Simulation summary

Task: estimate the HISS result for the oxygen vacancy with 2 adjacent Hf replaced by 2 Al near the interface between amorphous HfO2 and amorphous In3GaZn2O8 (depth in a-HfO2 = 0.1 Å, relative to interface 1) (remark: one site in one model; a lower structure may be missing; a nearby site is lower; a lower state of another sort isn't counted; includes a wider rearrangement of the stack; a hybrid's energy for a metal is a doubtful reference; not checked against measurements).
Answer: passivation reaction energy (negative if exothermic) exchanging atoms with fcc Al and hcp Hf (Fermi level at mid-gap of amorphous In3GaZn2O8) 7.24 eV

Q: What does HISS give for the oxygen vacancy with 2 adjacent Hf replaced by 2 Al near the interface between amorphous HfO2 and amorphous In2O3 (depth in a-HfO2 = 5.4 Å, relative to interface 1) (remark: one site in one model; a nearby site is lower; a lower state of another sort isn't counted; a lower structure may be missing; includes a wider rearrangement of the stack; a hybrid's energy for a metal is a doubtful reference; not checked against measurements)?
A: The passivation reaction energy (negative if exothermic) exchanging atoms with fcc Al and hcp Hf (Fermi level at mid-gap of amorphous In2O3) is 5.82 eV.